HMe-amd adsorbed on Al/Ni-terminated NiAl(110), HMe-amd: N,N'-dimethylacetamidine
functional: detailed balance with unit sticking on r2SCAN+rVV10//rev-vdW-DF2
remark: the same calculation in rev-vdW-DF2 missed its lab check on binding energies
log10 of the thermal desorption rate constant k_des in s⁻¹ at 200 °C: 3.9
log10 of the thermal desorption rate constant k_des in s⁻¹ at 300 °C: 6.7
log10 of the thermal desorption rate constant k_des in s⁻¹ at 400 °C: 8.7

WOBr2 adsorbed on W(110)
functional: detailed balance with unit sticking on optB88-vdW//rev-vdW-DF2
remark: the same calculation in rev-vdW-DF2 missed its lab check on binding energies; some starts fell apart, so it may be short-lived
log10 of the thermal desorption rate constant k_des in s⁻¹ at 200 °C: -36.2
log10 of the thermal desorption rate constant k_des in s⁻¹ at 300 °C: -26.6
log10 of the thermal desorption rate constant k_des in s⁻¹ at 400 °C: -19.9

TiF3 adsorbed on Si-terminated C54-TiSi2(111)
functional: detailed balance with unit sticking on optB88-vdW//rev-vdW-DF2
remark: the same calculation in rev-vdW-DF2 missed its lab check on binding energies
log10 of the thermal desorption rate constant k_des in s⁻¹ at 200 °C: -1.8
log10 of the thermal desorption rate constant k_des in s⁻¹ at 300 °C: 1.4
log10 of the thermal desorption rate constant k_des in s⁻¹ at 400 °C: 3.5

SiClI3 on Co/Si-terminated CoSi(100)
functional: detailed balance with unit sticking on optB88-vdW//rev-vdW-DF2
remark: the same calculation in rev-vdW-DF2 missed its lab check on binding energies; an adsorbate has partly split
log10 of the thermal desorption rate constant k_des in s⁻¹ at 200 °C: -13.2
log10 of the thermal desorption rate constant k_des in s⁻¹ at 300 °C: -7.9
log10 of the thermal desorption rate constant k_des in s⁻¹ at 400 °C: -4.3

AlH(CH3)Cl adsorbed on Al-terminated γ-TiAl(110)
functional: detailed balance with unit sticking on optB88-vdW//rev-vdW-DF2
remark: the same calculation in rev-vdW-DF2 missed its lab check on binding energies
log10 of the thermal desorption rate constant k_des in s⁻¹ at 200 °C: -0.5
log10 of the thermal desorption rate constant k_des in s⁻¹ at 300 °C: 2.6
log10 of the thermal desorption rate constant k_des in s⁻¹ at 400 °C: 4.8

cymene adsorbed on Ru(10-15), cymene: p-cymene
functional: detailed balance with unit sticking on rev-vdW-DF2
remark: this method missed its lab check on binding energies
log10 of the thermal desorption rate constant k_des in s⁻¹ at 200 °C: -11.4
log10 of the thermal desorption rate constant k_des in s⁻¹ at 300 °C: -6.0
log10 of the thermal desorption rate constant k_des in s⁻¹ at 400 °C: -2.2

TaBr4(ads) on TaSi2(10-12) with Si termination
functional: detailed balance with unit sticking on rev-vdW-DF2
remark: this method missed its lab check on binding energies
log10 of the thermal desorption rate constant k_des in s⁻¹ at 200 °C: -13.9
log10 of the thermal desorption rate constant k_des in s⁻¹ at 300 °C: -8.3
log10 of the thermal desorption rate constant k_des in s⁻¹ at 400 °C: -4.4

SiH2Cl2(ads) on Mo3Si(110) with Si termination
functional: detailed balance with unit sticking on r2SCAN+rVV10//rev-vdW-DF2
remark: the same calculation in rev-vdW-DF2 missed its lab check on binding energies; some starts fell apart, so it may be short-lived
log10 of the thermal desorption rate constant k_des in s⁻¹ at 200 °C: -0.3
log10 of the thermal desorption rate constant k_des in s⁻¹ at 300 °C: 2.7
log10 of the thermal desorption rate constant k_des in s⁻¹ at 400 °C: 4.8

CH2CF2 on Ir(111)
functional: detailed balance with unit sticking on optB88-vdW//rev-vdW-DF2
remark: the same calculation in rev-vdW-DF2 missed its lab check on binding energies
log10 of the thermal desorption rate constant k_des in s⁻¹ at 200 °C: 2.5
log10 of the thermal desorption rate constant k_des in s⁻¹ at 300 °C: 5.0
log10 of the thermal desorption rate constant k_des in s⁻¹ at 400 °C: 6.8

NiI2 adsorbed on Ni/Si-terminated NiSi(111)
functional: detailed balance with unit sticking on rev-vdW-DF2
remark: this method missed its lab check on binding energies; some starts fell apart, so it may be short-lived
log10 of the thermal desorption rate constant k_des in s⁻¹ at 200 °C: -27.4
log10 of the thermal desorption rate constant k_des in s⁻¹ at 300 °C: -19.6
log10 of the thermal desorption rate constant k_des in s⁻¹ at 400 °C: -14.2

H2O adsorbed on Al/Ir-terminated IrAl(110)
functional: detailed balance with unit sticking on r2SCAN+rVV10//rev-vdW-DF2
remark: the same calculation in rev-vdW-DF2 missed its lab check on binding energies
log10 of the thermal desorption rate constant k_des in s⁻¹ at 200 °C: 8.7
log10 of the thermal desorption rate constant k_des in s⁻¹ at 300 °C: 9.7
log10 of the thermal desorption rate constant k_des in s⁻¹ at 400 °C: 10.5

Al(C2H5)2(acac) adsorbed on Al-terminated RuAl(100), acac: acetylacetonate
functional: detailed balance with unit sticking on rev-vdW-DF2
remark: this method missed its lab check on binding energies
log10 of the thermal desorption rate constant k_des in s⁻¹ at 200 °C: -8.0
log10 of the thermal desorption rate constant k_des in s⁻¹ at 300 °C: -3.0
log10 of the thermal desorption rate constant k_des in s⁻¹ at 400 °C: 0.5